Ta5NbRu6 (C2/m), at 6 GPa; r²SCAN; a-axis length 12.86 Å; lattice parameter b 4.284 Å; length of lattice vector c 7.999 Å; calculated density 14.32 g/cm³; avg. NN distance rNN 2.686 Å; minimum distance from Ru to its nearest neighbors 2.642 Å
MoO3 (molybdic oxide), two-dimensional crystal, -1.6% biaxial strain in its plane; HSE06; electron affinity χ 6.64 eV
Ba3Ru2O7 (I4/mmm), +2% uniaxial strain along [001], other dimensions held; PBEsol (remark: doubtful); magnetization M 0.18 Bohr magnetons per atom
ScBiSe2Te, two-dimensional crystal; PBE; avg. NN distance rNN 2.855 Å; vertical distance between the top and bottom atoms 6.847 Å; a-axis length 4.107 Å; Bi-site bond length averaged over the 6 nearest neighbours 2.991 Å
Th3Al2 (P4/mbm); PBEsol; bulk modulus 70 GPa
MnTe (manganese monotelluride) (P63/mmc); r²SCAN; magnetization M 1.62 Bohr magnetons per atom
ZrTa3Nb4N8 (P3m1), +1.5% biaxial strain in the (0001) plane, other dimensions held; PBE; avg. NN distance rNN 2.231 Å; minimum distance from Nb to its nearest neighbors 2.202 Å; longest center-to-vertex distance in the Nb coordination polyhedron 2.259 Å
Li2CuO2 (Imm2); LDA; spin polarization near the Fermi level -45.74 %; energy relative to the ordered Immm structure 160.9 meV atom⁻¹